According to r2SCAN meta-GGA, a (011)-oriented RhCdSn surface (Fddd, #70) (remark: on (011), next to Rh) has a dissociation barrier of adsorbed H₂ (r2SCAN) of 0.01 eV, a DFT-r2SCAN transition-state energy for bond cleavage in H₂ of -0.39 eV and a r2SCAN dissociative adsorption energy of H₂ (adjacent fragments) of -0.56 eV.

According to r2SCAN meta-GGA, a (100)-oriented La₃MgO surface (Pm-3m, #221) (remark: on the La2O side of (100), next to La) has a dissociation barrier of adsorbed H₂ (r2SCAN) of 0.10 eV, a r2SCAN dissociative adsorption energy of H₂ (adjacent fragments) of -1.30 eV and a DFT-r2SCAN transition-state energy for bond cleavage in H₂ of -0.12 eV.

According to r2SCAN meta-GGA, a (114)-oriented Mg₈TiHg₅Zn₂ surface (Pmm2, #25) (remark: on the second side of (114), next to Ti) has a dissociation barrier of adsorbed H₂ (r2SCAN) of 0.32 eV and a DFT-r2SCAN transition-state energy for bond cleavage in H₂ of -0.05 eV.

At the r2SCAN meta-GGA level, a (11-22)-oriented Pd₆Ge₂Bi surface (P-62c, #190) (remark: on the PdGe side of (11−22), next to Pd) shows a dissociation barrier of adsorbed H₂ (r2SCAN) of 0.08 eV, a r2SCAN dissociative adsorption energy of H₂ (adjacent fragments) of -0.62 eV and a DFT-r2SCAN transition-state energy for bond cleavage in H₂ of -0.25 eV.

According to r2SCAN meta-GGA, a (010)-oriented NiCu₅SnGe surface (Pm, #6) (remark: on the NiCu2Sn side of (010), next to Cu and Ni) has a dissociation barrier of adsorbed H₂ (r2SCAN) of 0.05 eV, a DFT-r2SCAN transition-state energy for bond cleavage in H₂ of -0.18 eV and a r2SCAN dissociative adsorption energy of H₂ (adjacent fragments) of -0.39 eV.

According to r2SCAN meta-GGA, the (110) surface of CdZn7Se8 (F-43m) (remark: on the ZnSe side of (110), next to Se and Zn) has a dissociation barrier of adsorbed H₂ (r2SCAN) of 1.33 eV, a dissociative adsorption barrier of gas-phase H₂ (r2SCAN) of 1.28 eV, a r2SCAN dissociative adsorption energy of H₂ (adjacent fragments) of 1.23 eV and a DFT-r2SCAN transition-state energy for bond cleavage in H₂ of 1.28 eV.

According to r2SCAN meta-GGA, the (100) surface of Re8OsSiAs20 (C2/m) (remark: on (100), next to Os) has a dissociation barrier of adsorbed H₂ (r2SCAN) of 0.08 eV, a DFT-r2SCAN transition-state energy for bond cleavage in H₂ of -0.29 eV and a r2SCAN dissociative adsorption energy of H₂ (adjacent fragments) of -0.31 eV.

According to r2SCAN meta-GGA, a (001)-oriented Mg₂RhAgSb₂ surface (P2₁/m, #11) (remark: on (001), next to Ag, Mg and Sb) has a dissociation barrier of adsorbed H₂ (r2SCAN) of 0.66 eV, a dissociative adsorption barrier of gas-phase H₂ (r2SCAN) of 0.6 eV, a r2SCAN dissociative adsorption energy of H₂ (adjacent fragments) of 0.18 eV and a DFT-r2SCAN transition-state energy for bond cleavage in H₂ of 0.60 eV.